## cubic MnCoRhSi [#216]
r2SCAN results
largest atom-resolved magnetic moment: 3.46 Bohr magnetons
magnetization: 1.20 T
Fermi-level spin polarization magnitude: 96 %
E(lowest non-FM order) − E(FM): 203 meV per magnetic atom